At the r2SCAN+rVV10 level, the band of the symmetric Si-H stretch of SiH3 bonded to Si (one mode per cell) at the reacting site after the step SiH3Cl(g) → SiH3* + Cl* (at two bonded surface atoms (bare Si and bare Si)) on otherwise H-saturated Si(110) surface (cell area 1.3 nm²) (remark: the product may have lower forms) shows a harmonic wavenumber of 2200 cm^-1, a band position with Morse anharmonic correction of 2122 cm^-1 and a harmonic wavenumber after deuteration (H → D) of 1568 cm^-1.
According to r2SCAN, a Zn atom (bonded to 4 O at 1.94 to 1.99 Å) in InGaZnO₄ with an amorphous structure (quenched structure 5, no defects) (remark: such values missed their lab check; a learned potential made the glass) has a ⁶⁷Zn quadrupolar coupling constant C_Q of 24.2 MHz and an electric field gradient asymmetry parameter of 0.07.
According to optB88-vdW//r2SCAN+rVV10, the reaction O-[C3H9Si]* + Hf(OtBu)4 → O-Hf(OtBu)3* + [C3H9Si]OtBu (Hf(OtBu)4 = tetrakis(tert-butoxo)hafnium) at a full inhibitor layer of (dimethylamino)trimethylsilane (bound by SiMe3(NMe2) + H* → SiC3H9* + C2H7N; 2.5 per nm²) on a-HfO₂ with an OH site density of 6.7 sites/nm² (1.19 nm² supercell) (remark: not checked against measurements; crowded by its periodic images; one patch of a glass that a learned potential made) has an activation barrier relative to the adsorbed state of 2.05 eV.
At the r2SCAN level, the complex formed by a H interstitial and Sn replacing Si in low quartz (SiO₂) (charge -1, C1 symmetry, local vibrational mode: the highest of 2, mainly a stretch of O-H) shows a fraction of the mode's kinetic energy localized on the defect's H atom of 0.93, a mode kinetic energy fraction on O at 0.99 Å from the defect's H of 0.07 and an angle between the c axis and the displacement of the defect H atom of 90 degrees.
At the r2SCAN+rVV10//rev-vdW-DF2 level, the CH₃C(O)CHC(CH₂)O* + O* → CH₂C(O)CHC(CH₂)O* + OH* step on the (111) surface of Rh (remark: not checked against measurements; the slab's lower magnetic state isn't used) shows a reaction energy with each species adsorbed separately of -0.23 eV.